DFT results

Ir₇Rh₂ (P-31m)
functional: PET-MAD-S 1.6 (machine-learned potential)
formation energy: 0.0 eV per atom

Sc₅AuAl₄ (P4/mmm)
functional: BEEF-vdW
remark: doubtful: it includes the strain energy of another functional's geometry
formation energy: -0.5 eV per atom

ordered Ba₀.₅Ca₀.₅Mn₂Bi₂ (Pm)
functional: HSE
remark: not the ground state; doubtful: it relaxed to a cell whose proportions differ from the given one's by over 8%
formation energy: -0.4 eV per atom

Co4GaSe8 (F-43m)
functional: HSE
remark: doubtful: it includes the strain energy of another functional's geometry
formation energy: -0.4 eV per atom

Zr₃Ti₂NbNi₉ (Cm)
functional: BEEF-vdW
remark: doubtful: it includes the strain energy of another functional's geometry
formation energy: -0.3 eV per atom

MgMnIn₄Se₅S₃ (P1)
functional: PET-OMat-S (machine-learned potential)
formation energy: -0.6 eV per atom

GaAl2B2N5 (Imm2)
functional: GGA-PBEsol
formation energy: -1.0 eV per atom

RuB (I4₁md)
functional: WC
remark: doubtful: it includes the strain energy of another functional's geometry
formation energy: -0.3 eV per atom

YSeF (P63/mmc)
functional: PET-MAD-S 1.6 (machine-learned potential)
formation energy: -3.2 eV per atom

Mg4Zr4Pd7Pt (Cm)
functional: r²SCAN
formation energy: -0.7 eV per atom

BaCdBiF (P4/nmm)
functional: HSE
formation energy: -1.9 eV per atom

ordered Nb₃Al₀.₅Ga₀.₅ (Pm-3)
functional: GGA-PBEsol
formation energy: -0.2 eV per atom

ordered Mg₀.₂₅Cd₀.₂₅Zn₀.₅Te (R3m)
functional: r²SCAN
formation energy: -0.7 eV per atom

Ni₃Si₄ (R-3m)
functional: GGA-PBEsol
formation energy: -0.5 eV per atom

Cu₄Ag₂PdIn₃Sn₂ (Pm)
functional: r²SCAN
formation energy: 0.0 eV per atom

WRu₂Zn (P4/mmm)
functional: r²SCAN+D3(BJ)-ATM
formation energy: -0.1 eV per atom

ordered Co₂FeSi₀.₂₅Ge₀.₇₅ (Pm-3m)
functional: GGA-PBEsol
formation energy: -0.2 eV per atom

Ag₈Al₃ (C2/m)
functional: GGA-PBEsol
formation energy: -0.1 eV per atom

Ti₄NbGe₃ (I4/mcm)
functional: GGA-PBEsol
formation energy: -0.7 eV per atom

ordered Ga₀.₅Al₀.₅As₀.₅Sb₀.₅ (Pmc2₁)
functional: r²SCAN
formation energy: -0.4 eV per atom

ordered Zr₀.₃₇₅Ti₀.₆₂₅N (R-3m)
functional: r²SCAN
formation energy: -1.9 eV per atom

InGa₂Te₂Se (Cm), 2D slab, 1 layer
functional: r²SCAN
remark: doubtful: it includes the strain energy of another functional's geometry
formation energy: -0.5 eV per atom

FeAuZn (P4/nmm)
functional: GGA-PBEsol
formation energy: -0.1 eV per atom

MnAgZn (P4/nmm)
functional: r²SCAN
remark: doubtful: a missing or small moment may come from starting with too little spin, or none
formation energy: 0.2 eV per atom

ordered Sc₂Se₀.₅S₁.₅Te (Cm)
functional: rVV10
formation energy: -1.6 eV per atom

dehydroxylated pyrophyllite (Al₂Si₄O₁₁) (P-1)
functional: SevenNet-l3i5+D3(BJ) (machine-learned potential)
formation energy: -2.9 eV per atom

Y2CoInGa (Cm)
functional: GGA-PBEsol
formation energy: -0.5 eV per atom

Ti₅PdSb₂ (I4/mcm)
functional: HSE
remark: doubtful: it includes the strain energy of another functional's geometry
formation energy: -0.6 eV per atom

Hf3TiS3Se5 (Pm), sheet, 1 layer
functional: r²SCAN+D3(BJ)
formation energy: -1.5 eV per atom

CaCuO₂ (Cmmm)
functional: HSE
remark: doubtful: it includes the strain energy of another functional's geometry
formation energy: -1.7 eV per atom

MgRh₄In₃ (I4/mmm)
functional: vdW-DF-cx
remark: doubtful: it includes the strain energy of another functional's geometry
formation energy: -0.5 eV per atom

Au3Ag3In2 (P3m1)
functional: WC
remark: doubtful: it includes the strain energy of another functional's geometry
formation energy: 0.0 eV per atom